Within LDA (VWN), GeSe2 (space group P-3m1) is found to have a density of states within about 0.2 eV of the Fermi level of 0.334 states/eV per atom and a mean Fermi velocity of 3.496 10⁵ m/s.